DFT results

According to DFT-LDA, Ba₂O₆PaSc (C2/m) has a density of 7.23 g/cm³ and an energy above competing phases of -60 meV/atom.
According to DFT (PBEsol), the (0001) surface of MgAl3 (R-3m) has a surface energy of 0.82 J/m2.
According to r2SCAN meta-GGA, B2 RhAl (Pm-3m) (spin-orbit: if heavy) has a resistivity at 300 K of a square wire 8 nm wide in r2SCAN, with any correction for spin-orbit coupling of 36.6 μΩ cm and a thermal conductivity of the electrons at 300 K of 175 W/(m K).
At the r2SCAN+rVV10 level, Dy9H11S8 (R-3m) (remark: 4f moments left out) shows a magnetic moment of 0.00 μB/atom.
According to optB86b-vdW, PoSe$_3$ (P2$_1$/m) has a magnetic moment of 0.00 μB/atom.
At the HSEsol level, AgNiCoO4 (P21/m) shows a calculated band gap of 1.50 eV.
At the r2SCAN meta-GGA level, bismuth tantalum sulfide (BiTa$_3$S$_6$) (P-62m) shows a bulk modulus of 79 GPa.
According to r2SCAN with the gap of HSE06, with independent particles, beryllium gallium tin oxide (Be$_2$Ga$_2$SnO$_7$) (Cmc2$_1$) (gap: own) has a highest principal long-wave refractive index of 1.75 and an energy of the single oscillator that stands for its dispersion of 10.9 eV.
At the Eliashberg theory (on r2SCAN's linear response, with PBEsol's spin-orbit correction) level, hafnium titanium telluride (Hf$_3$TiTe$_2$) (P4mm) (spin-orbit: if heavy) shows a superconducting temperature by isotropic Eliashberg theory of 0.0 K, a superconducting temperature by anisotropic Eliashberg theory in r2SCAN, with any correction for spin-orbit coupling of 0.0 K, an electron-phonon coupling λ of 0.32, a logarithmic mean energy of the phonons that couple in r2SCAN, with any correction for spin-orbit coupling of 14.0 meV, a Sommerfeld coefficient γ in r2SCAN, with any correction for spin-orbit coupling of 9.77 mJ/(mol K²) and a product of λ and the phonons' mean square energy in r2SCAN, with any correction for spin-orbit coupling of 98 meV².
At the phonons alone in r2SCAN, at 300 K level, titanium copper silicide (TiCu$_3$Si) (P4/nmm) (spin-orbit: if heavy) shows a phonon-limited resistivity at 300 K in r2SCAN, with any correction for spin-orbit coupling of 10.40 μΩ cm and a mean free path of electrons at 300 K in r2SCAN, with any correction for spin-orbit coupling of 13.0 nm.
According to r2SCAN meta-GGA, intermetallic LaAg$_4$Zn$_4$In$_4$ (I4/mcm) has a formation energy of -0.19 eV/atom.
At the r2SCAN+D4 level, GeSiAs2 (P3m1) shows a magnetic moment of 0.00 μB/atom.